DFT results

With DFT-HSE06, we obtain for Ta4WCr [P4/mmm] a theoretical electronic band gap of 0.00 eV.
Calculations on the (001) surface of Mn4CuS8 [F-43m] (9.2 Å film) with PBEsol+DMFT (remark: not the ground state) yield a theoretical electronic band gap of 0.00 eV.
With LAK, we obtain for the (11-20) surface plane of Al2 N1 P1 [R3m] (3.5 Å thick) a theoretical electronic band gap of 3.23 eV.
With HISS, we obtain for the (010) surface plane of Cu2 Hg1 In2 S5 [Cm] (7.9 Å thick) a theoretical electronic band gap of 1.90 eV.
With r²SCAN+D3(BJ), we obtain for In4 S1 Se1 Te4 [Cm] a theoretical electronic band gap of 0.00 eV.
Calculations on the (111) surface plane of L12 MgPt3 (11.3 Å thick) with DFT-HSE06 yield a theoretical electronic band gap of 0.00 eV.
Calculations on the (110) surface plane of Al2 C1 S1 [I-42d] (5.3 Å thick) with HISS yield a theoretical electronic band gap of 2.03 eV.
With r²SCAN+rVV10+SOC, we obtain for the (10-10) surface plane of Pd2 Pt3 Zn4 [P-3m1] (11.1 Å thick) a theoretical electronic band gap of 0.00 eV.
With DFT-HSE06, we obtain for ordered NbW0.8Mo0.2 [P4/mmm] a theoretical electronic band gap of 0.00 eV.
Calculations on the (101) surface plane of Ge2 W1 [I4/mmm] (9.2 Å thick) with DFT-HSE06 yield a theoretical electronic band gap of 0.00 eV.
With DFT-HSE06, we obtain for the (110) surface plane of C1 Hf2 N3 Nb2 [P2/m] (13.3 Å thick) a theoretical electronic band gap of 0.00 eV.
Calculations on CaCuIn [P-62m] with TM yield a theoretical electronic band gap of 0.00 eV.